{"compound": "MgCrSe2", "space_group": "P4/mmm", "method": "DFT (r2SCAN)", "averaged Mg self-IFC [N/m]": 69, "averaged Cr self-IFC [N/m]": 78, "averaged Se self-IFC [N/m]": 88}
{"compound": "SrHfTe3", "space_group": "C2/m", "system": "at 600 K", "method": "r2SCAN+rVV10", "frequency at which the normalised accumulated lattice thermal conductivity for 100 nm crystallites reaches 50% [cm^-1]": 31, "frequency at which the normalised accumulated lattice thermal conductivity for 100 nm crystallites reaches 90% [cm^-1]": 100}
{"compound": "skutterudite Co2Ge3S3", "method": "DFT (r2SCAN)", "frequency ω of the strongest infrared-active mode [cm^-1]": 254, "IR intensity of the most intense mode [km/mol]": 388, "total IR intensity [km/mol]": 2710, "largest ωLO among the polar modes [cm^-1]": 385}
{"compound": "PdO2", "space_group": "P63mc", "system": "at a temperature of 600 K", "method": "r2SCAN+rVV10", "median group speed of heat-carrying modes in the direction of best heat conduction [km/s]": 3.7, "median relaxation time of heat-carrying phonons along the highest-κ direction [ps]": 14}
{"compound": "Sr4GaRuO8", "space_group": "Cmmm", "method": "DFT (r2SCAN)", "E_f [eV/atom]": -2.54}
{"compound": "SrRh2(SeO3)4", "space_group": "P2/m", "system": "valence-band holes", "method": "HSE06 + spin-orbit coupling", "thermoelectric power at 300 K and a carrier density of 1e+18 cm⁻³ [μV K⁻¹]": 687, "thermoelectric power at 300 K and a carrier density of 1e+19 cm⁻³ [μV K⁻¹]": 489, "thermoelectric power at 300 K and a carrier density of 1e+20 cm⁻³ [μV K⁻¹]": 293, "thermoelectric power at 300 K and a carrier density of 1e+21 cm⁻³ [μV K⁻¹]": 107}
{"compound": "ZrSnSeS3", "space_group": "Pmn21", "system": "at a temperature of 300 K", "method": "r2SCAN+rVV10", "lattice thermal conductivity [W/m·K]": 2.9, "κL (isotopically pure) [W/m·K]": 2.9, "lattice thermal conductivity κL for 100 nm grains [W/m·K]": 2.0, "phonon thermal diffusivity [mm²/s]": 1.8, "isochoric heat capacity per unit volume [MJ/(m³ K)]": 1.59, "heat-capacity-weighted anharmonic phonon linewidth as a percentage of frequency": 5.7}
{"compound": "Ca4YO(BO3)3", "space_group": "Cm", "method": "DFT (r2SCAN)", "frequency of the most intense Raman mode [cm^-1]": 940, "area percentage of the strongest Raman peak": 14, "Raman efficiency (strongest line) [×10⁻⁹ per cm per sr]": 11, "Raman scattering efficiency integrated over the whole spectrum [×10⁻⁹ per cm per sr]": 78, "directionally averaged high-frequency permittivity": 3.02}
{"compound": "Ba3SiO5", "space_group": "P-43m", "system": "valence-band holes", "method": "r2SCAN + spin-orbit coupling", "thermoelectric power at 900 K and a carrier density of 1e+18 cm⁻³ [μV K⁻¹]": 851, "thermoelectric power at 900 K and a carrier density of 1e+19 cm⁻³ [μV K⁻¹]": 653, "thermoelectric power at 900 K and a carrier density of 1e+20 cm⁻³ [μV K⁻¹]": 454, "thermoelectric power at 900 K and a carrier density of 1e+21 cm⁻³ [μV K⁻¹]": 254}
{"compound": "Ca4LuO(BO3)3", "space_group": "Cm", "method": "DFT (r2SCAN)", "Fröhlich coupling constant α for electrons": 2.84, "stabilisation energy of the electron polaron [meV]": 180, "polaron-renormalized electron effective mass [mₑ]": 1.1, "effective longitudinal optical phonon frequency [meV]": 61}
{"compound": "La2Zr2O5S2", "space_group": "I4/mmm", "system": "at 300 K", "method": "DFT (r2SCAN)", "κ_lat (a axis) [W/m·K]": 9.3, "LTC along the b-axis [W/m·K]": 9.3, "lattice thermal conductivity κl in the c direction [W/m·K]": 4.2}
{"compound": "Nb12MoO33", "space_group": "P1", "method": "DFT (r2SCAN)", "remark": "signs depend on the cell's orientation", "piezoelectric constant e21 [C/m2]": 0.00, "piezoelectric constant e22 [C/m2]": 0.00, "piezoelectric constant e23 [C/m2]": -0.01, "piezoelectric constant e24 [C/m2]": 0.00, "piezoelectric constant e25 [C/m2]": -0.04, "piezoelectric constant e26 [C/m2]": -0.03}
{"compound": "ZnCr2Se2S2", "space_group": "F-43m", "system": "at a temperature of 600 K", "method": "DFT (r2SCAN)", "wavenumber below which vibrational modes carry 50% of the heat current [cm^-1]": 44, "wavenumber below which vibrational modes carry 90% of the heat current [cm^-1]": 91}
{"compound": "Cu3VTeS3", "space_group": "R3m", "system": "at a temperature of 300 K", "method": "DFT (r2SCAN)", "wavenumber below which vibrational modes carry 50% of the heat current [cm^-1]": 43, "wavenumber below which vibrational modes carry 90% of the heat current [cm^-1]": 67}
{"compound": "Ca4Al6O12S", "space_group": "I-43m", "method": "DFT (r2SCAN)", "Fröhlich coupling constant α for electrons": 2.79, "stabilisation energy of the electron polaron [meV]": 143, "polaron-renormalized electron effective mass [mₑ]": 0.79, "Frohlich coupling strength for holes": 24.1, "effective longitudinal optical phonon frequency [meV]": 49}
{"compound": "AgZn2AlSe4", "space_group": "I-42m", "system": "holes", "method": "r2SCAN + spin-orbit coupling", "maximum power factor divided by relaxation time at 300 K with a Seebeck coefficient magnitude of at least 100 μV/K [×10¹⁰ W/(m K² s)]": 10}